First-principles data

We ran transition-state theory on HSE06-D3(BJ)//r2SCAN+rVV10 on the reaction [C2H3O2]* + CoCp2 → C5H5* + [C2H3O2]Co(C5H5) (CoCp2 = bis(cyclopentadienyl)cobalt) at a full inhibitor layer of acetic acid (bound by AcOH + OH* → C2H3O2* + H2O; 3.4 per nm²) on amorphous SiO2 with 4.1 OH/nm² (1.45 nm² cell, gas at 10 Pa) (remark: not checked against measurements; a higher saddle may lie on the way; from a constrained structure, not a true saddle; one patch of a glass that a learned potential made; the slab has a lower form; with estimated vibrations) and found that its log10 of the rate constant of the reaction from the adsorbed state in s⁻¹ (250 °C) is -5.7.

When Si-N bond scission by aqueous HF in SiF3-NHSiH3 (a model cluster for Si3N4) (3 further explicit waters, etchant at 1 mol/L, associative path) is calculated with LC-ωPBE-D3(BJ)/SMD//B3LYP-D4 (remark: this method missed its lab check), the Gibbs energy of the third intermediate relative to the separated reactants (adduct, 25 °C) is -49.0 kJ/mol, the Gibbs energy of the fourth transition state relative to the separated reactants (Si-N breaks and H transfer, 25 °C) is -1.7 kJ/mol and the Gibbs energy of the product complex relative to the separated reactants (25 °C) is -61.6 kJ/mol.

When interstitial H at the interface between SiO2 and Si0.5Ge0.5(001) strained to the Si lattice (5.6 Å into the amorphous SiO2 from interface 1, bonded to 1 O at charge +1, bonded to 1 Si at charge -1) is calculated with hybrid DFT (HSE06) (remark: one site in one model; its depth differs with its charge; this method missed its lab check), the effective correlation energy U (charge 0) is -1.31 eV.

We ran RPBE//rev-vdW-DF2 on the reaction CH3NH2* → CH2NH2* + H* on Si-terminated MnP-type RhSi(011) (axes b < a < c) (remark: not checked against measurements) and found that its reaction energy (each species adsorbed separately) is 0.66 eV.

When the reaction Al(dmap)I* → AlI* + dmap* on Al/Ni-terminated NiAl(110) (dmap: 1-dimethylamino-2-propoxide) is calculated with harmonic transition-state theory on optB88-vdW//rev-vdW-DF2 (remark: the same calculation in rev-vdW-DF2 missed its lab check on barriers), the log10 of the forward rate constant in s⁻¹ (200 °C) is -3.9, the log10 of the forward rate constant in s⁻¹ (300 °C) is -0.9, the log10 of the forward rate constant in s⁻¹ (400 °C) is 1.2 and the log10 of the backward rate constant in s⁻¹ (300 °C, per site at unit coverages) is 7.6.

When a Ga atom (bonded to 4 O; 3.63 Å from the defect) at interstitial H (charge +1; as a hydroxyl; nearest metals Ga at 2.5 Å, Ga at 2.5 Å, In at 2.7 Å, In at 2.7 Å and In at 3.0 Å) in a-InGaZnO4 (cooling rate 3 K/ps) is calculated with DFT (r2SCAN) (remark: such values missed their lab check; a learned potential made the glass), the quadrupole coupling C_Q of ⁷¹Ga is 15.2 MHz and the field-gradient asymmetry η is 0.66.

We ran RPBE on interstitial H at the Σ5 (210)[001] symmetric tilt grain boundary in L12 Al3Sc (one solute atom per 1.12 nm²) (remark: not checked against measurements) and found that its Rice-Wang change in the work of separation per solute atom (negative if embrittling) (solute at its most stable site on either fracture surface) is -0.60 eV.

When polar orthorhombic (Pca21) HfO2 with Co on 6.25% of the cation sites and compensating vacancies on 3.12% of the O sites (stress-free, one quasi-random Hf30Co2O62 cell, single domain, axis 1 the long one and 3 along the polarization as counted from fluorite) is calculated with DFT (PBEsol) (remark: not checked against measurements), the elastic constant C44 is 78 GPa, the elastic constant C55 is 74 GPa and the elastic constant C66 is 110 GPa.

We ran RPBE on H2O on clean Ta(110) (coverage 0.81 per nm², intact) (remark: the same calculation in r2SCAN+rVV10 missed its lab check; at best metastable, as a reacted form is lower in r2SCAN+rVV10) and found that its adsorption energy (negative if bound) is -0.27 eV.

When the C_{As} defect in zinc-blende indium(III) arsenide (charge -1, no free-carrier scattering, 1e20 defects/cm³, 300 K, relaxation-time approximation) is calculated with PBEsol (partly with r2SCAN force constants) + T-matrix and Boltzmann transport (remark: the same calculation in r2SCAN missed its lab check on dopants that give free carriers; the defect's scattering is probably a little low; the host's gap nearly or wholly closes in this functional), the phonon frequency (below which 50% of the heat is carried) is 0.93 THz and the phonon mean free path (below which 50% of the heat is carried) is 340 nm.

When the gas-phase dissociative electron attachment e⁻ + SiMe3(O2CH) → SiMe3 + O2CH⁻ is calculated with ωB97M-V//ωB97X-D3(BJ) (remark: not checked against measurements), the thermochemical threshold energy at 0 K is 2.00 eV.

We ran DFT (r2SCAN) on a Ga atom (neighbours O at 1.89, 1.90, 2.00, 2.01 and 2.06 Å; nearest metal Ga at 2.96 Å; 2.02 Å from the defect) at an O vacancy (charge +1; the missing O was bonded to 3 Ga; nearest metals Ga at 1.7 Å, Ga at 1.9 Å, Ga at 2.0 Å, Ga at 3.1 Å and Ga at 3.4 Å) in amorphous Ga2O3 (remark: a learned potential made the glass; this form is never the stable one in HSE06) and found that its net s spin on the atom (in its PAW sphere) is 0.007 electrons, its net p spin on the atom (in its PAW sphere) is 0.007 electrons and its net d spin on the atom (in its PAW sphere) is 0.005 electrons.

We ran DFT (r2SCAN) on an added nitrogen atom in amorphous Ti37Al27C36 (in one cell, at the highest saddle of the easiest endless path, with nearby atoms Al 1.84, Ti 2.01, Al 2.08, Ti 2.47 Å away) (remark: a learned potential made the glass; no mode is imaginary here, as the unstable one also moves the host) and found that its vibrational frequency of N in the fixed host (lowest of three modes) is 39 cm⁻¹, its vibrational frequency of N in the fixed host (middle of three modes) is 466 cm⁻¹ and its vibrational frequency of N in the fixed host (highest of three modes) is 629 cm⁻¹.

We ran DD-PBE0 on HSE06 geometries on the Fe_{Al} defect in sapphire (aluminium oxide) (charge +1, spin 1, about C1 symmetry, nucleus: Al with 6 O at 1.84 to 1.99 Å, 2.81 Å from the atom with the most spin) and found that its quadrupole coupling eQVzz/h of ²⁷Al is -2.12 MHz and its net spin on the atom (in its Voronoi cell) is 0.002 electrons.

When the reaction Mo(cyclo[CCHCHCHCH])(Cp)* → Mo(Cp)* + cyclo[CCHCHCHCH]* on Si-terminated Mo3Si(110) is calculated with rev-vdW-DF2, the Mo-C distance in the transition state (breaking bond) is 3.33 Å, the magnitude of the transition state's imaginary frequency (rigid slab) is 69 cm-1, the net Bader charge on the adsorbate in the transition state is -0.56 e and the zero-point correction to the forward barrier is -0.03 eV.

When the gas-phase dissociative electron attachment e⁻ + EtPO3H2 → CH3CH2PO2OH + H⁻ (parent molecule: ethylphosphonic acid) is calculated with ωB97M-V//ωB97X-D3(BJ) (remark: not checked against measurements), the thermochemical threshold energy at 0 K is 4.09 eV.

When an O vacancy with added F (charge +1; 1.8 Å into the amorphous SiO2 from the interface; nearest its centre are F at 0.0 Å, Si at 1.7 Å and Si at 2.0 Å) in a stack of SiO2 on Si0.75Ge0.25(001) strained to Si is calculated with PBEsol on HSE06 geometries (remark: atoms' shifts narrowly missed their lab check; one small model of the interface; the alloy is an ordered stand-in), the initial-state Si 2p binding-energy shift caused by the defect (one atom 1.7 Å from the defect's centre) is 1.43 eV, the initial-state Si 2p binding-energy shift caused by the defect (one atom 2.0 Å from the defect's centre) is 1.21 eV, the initial-state O 1s binding-energy shift caused by the defect (mean over 2 atoms 2.6 Å from the defect's centre, the lower in value of 2 sorts there) is 0.95 eV, the initial-state O 1s binding-energy shift caused by the defect (one atom 2.6 Å from the defect's centre, the higher in value of 2 sorts there) is 1.06 eV, the initial-state O 1s binding-energy shift caused by the defect (one atom 2.7 Å from the defect's centre) is 0.96 eV and the initial-state Ge 2p binding-energy shift caused by the defect (one atom 3.2 Å from the defect's centre) is 0.58 eV.

When the Ge_{As} defect in ZB gallium(III) arsenide (charge -1, no free-carrier scattering) is calculated with PBEsol (partly with r2SCAN force constants) + T-matrix and Boltzmann transport (remark: the same calculation in r2SCAN missed its lab check on dopants that give free carriers; the defect's scattering is probably a little low; the change in the bonds probably reaches beyond the atoms calculated), the threshold defect concentration (lowering the lattice thermal conductivity at 300 K by 10%) is 1.5e+20 cm⁻³.

We ran RPBE on atomic S adsorbed on Ir(111), with a quarter layer of O in fcc hollows (2×2) (coverage 0.98 per nm²) and found that its shortest bond from adsorbate S to surface Ir is 2.30 Å.

We ran DFT-LDA on Ca and Ta co-doped wurtzite AlN (16.7% and 8.33% of cation sites, respectively) (stress-free, one quasi-random Al36Ca8Ta4N48 cell) (remark: the same calculation in r2SCAN+rVV10 missed its lab check) and found that its electromechanical coupling kt² is 12.4 %.

When the aqueous etch step in which H2O, aided by ethylenediamine (en), breaks the Ge-Si bond of the SiGe model cluster GeH2(SiH3)-SiH3 (3 further explicit waters, etchant at 1 mol/L, direct path with no adduct) is calculated with PBE0-D3(BJ)/SMD//B3LYP-D4 (remark: this method missed its lab check; no saddle was found, so a constrained structure stands in for it), the Gibbs energy of the first transition state relative to the separated reactants (Ge-O forms and Ge-Si breaks, 25 °C) is 141.5 kJ/mol.

When the reaction [C5H7O2]* + RuCp2 → C5H5* + [C5H7O2]Ru(C5H5) (RuCp2 = bis(cyclopentadienyl)ruthenium) at a full inhibitor layer of acetylacetone (enol) (bound by Hacac + NH2* → C5H7O2* + NH3; 3.4 per nm²), less one molecule per cell, on amorphous Si3N4 with 4.3 NH2 and 4.3 NH per 100 Å² of surface (1.16 nm² cell, gas at 10 Pa) is calculated with transition-state theory on HSE06-D3(BJ)//r2SCAN+rVV10 (remark: not checked against measurements; from a constrained structure, not a true saddle; its edge-sharing tetrahedra may be unusually reactive; one patch of a glass that a learned potential made; the final products' energy is unknown; the slab has a lower form; with estimated vibrations), the log10 of the net rate per site in s⁻¹, ignoring competing reactions (150 °C) is -63.1, the log10 of the net rate per site in s⁻¹, ignoring competing reactions (250 °C) is -51.2 and the log10 of the net rate per site in s⁻¹, ignoring competing reactions (350 °C) is -43.0.

We ran ωB97M-V/SMD//B3LYP-D4 on the aqueous cleavage of the Si-O bond of Si(OSi(OH)3)2F-OSi(OH)3 (a cluster model of SiO2) by HF (3 further explicit waters, etchant at 1 mol/L, associative path) (remark: this method missed its lab check) and found that its Gibbs energy of the reactant complex relative to the separated reactants (25 °C) is 13.3 kJ/mol, its Gibbs energy of the first transition state relative to the separated reactants (Si-F forms and H transfer, 25 °C) is 53.0 kJ/mol, its Gibbs energy of the first intermediate relative to the separated reactants (adduct, 25 °C) is 35.5 kJ/mol, its Gibbs energy of the second transition state relative to the separated reactants (H transfer, 25 °C) is 46.5 kJ/mol, its Gibbs energy of the second intermediate relative to the separated reactants (adduct, 25 °C) is 39.2 kJ/mol and its Gibbs energy of the third transition state relative to the separated reactants (Si-O breaks, 25 °C) is 40.7 kJ/mol.

We ran DFT (PBEsol) on a pseudomorphic Ni overlayer on Cu(100) at 1 ML coverage (remark: the added element's arrangement is assumed) and found that its d-band centre of top-layer Ni relative to the Fermi level is -1.08 eV.

When a Pca2_1 Hf0.5Zr0.5O2 (001) slab in vacuum (6 cation layers) (polar axis c, Hf and Zr in alternate planes, 1×2 cell, with 2 × (OH⁻ added on the positive face and H⁺ added on the negative face), doped with 2 La for Hf and 1 O vacancy per 53 Å² cell, dopants in the outermost cation layer at the polarization's positive face) is calculated with PBEsol on r2SCAN+rVV10 geometries (remark: the same calculation in r2SCAN+rVV10 missed its lab check; includes a lasting rearrangement of the host; the doped film is only metastable with the dopants in the middle), the segregation energy from the film's middle (negative if favorable) is -1.015 eV per La.

When the dissociative attachment process e + SiHF2Br → Br + SiHF2⁻ in the gas phase is calculated with r2SCAN-D4//ωB97X-D3(BJ) (remark: not checked against measurements), the thermochemical threshold energy at 0 K is 2.65 eV.

We ran HSE06 on r2SCAN geometries on 4H-SiC:Sn (P63mc, [Sn] = 1.3×10²¹ cm⁻³, 2.78% of C sites) (periodic array of neutral dopants, site beside 4 Si (hexagonal), at the undoped r2SCAN lattice, site symmetry 3m, no spin-orbit coupling) (remark: not checked against measurements; another form is close in energy, and other methods may prefer it; the valence band edge is ill-defined) and found that its computed mean energy of the lowest Sn p level in the gap (above the valence band edge) is 0.150 eV, its computed bottom of the lowest Sn p level in the gap (above the valence band edge) is 0.15 eV, its computed top of the lowest Sn p level in the gap (above the valence band edge) is 0.15 eV, its filling of the lowest Sn p level in the gap is 100 % and its share on Sn of the lowest Sn p level in the gap is 38 %.

When a Cl atom (bonded to B, and to Mo of the surface; one of 3 alike) of intact adsorbed BCl3 on clean Mo(110) (coverage 0.89 per nm²) is calculated with RPBE ΔSCF on r2SCAN+rVV10 geometries (remark: not checked against measurements; at best metastable, as a reacted form is lower), the core-level Cl 2p3/2 binding-energy shift (relative to Cl bonded to B in gaseous BCl3, after adding the adsorbate-free surface's work function) is -2.60 eV.

We ran r2SCAN+rVV10 on the ligand transfer F* + B(CH3)3 → CH3* + BF(CH3)2, which hands CH3 to a top Hf atom (originally bonded to 6 F) on (100) HfF4 (1.52 nm² cell) and found that its C-Hf distance at the transition state (a bond that the reaction forms) is 2.25 Å, its B-F distance at the transition state (a bond that the reaction forms) is 1.48 Å, its B-C distance at the transition state (a bond that the reaction breaks) is 2.29 Å, its F-Hf distance at the transition state (a bond that the reaction breaks) is 2.12 Å and its lower bound on the transition state's imaginary frequency is 169 cm-1.

When aqueous [MoO(O2)2(OH)]⁻ (roughly pentagonal pyramidal, singlet, ligand bound by 4 O; ligand, in any protonation state: peroxide) is calculated with ωB97M-V/SMD//B3LYP-D4 with no outer waters, the HOMO energy is -9.580 eV, the LUMO energy (may be a diffuse state) is 0.814 eV, the continuum solvation energy is -250.2 kJ/mol and the dipole moment (about the center of mass) is 2.64 D.

When an isolated pair of neutral Y and Ru atoms (lowest electronic state found, spin-unrestricted) is calculated with scalar-relativistic PBE0 (remark: unlike r2SCAN's), the net number of unpaired spins (0.4 Å apart) is 3 and the net number of unpaired spins (0.45 Å apart) is 1.

We ran ωB97X-D3(BJ) on gaseous TiCl3(OCH2CF3)⁻ (doublet, anion of: trichloro(2,2,2-trifluoroethoxo)titanium) and found that its zero-point energy is 1.382 eV.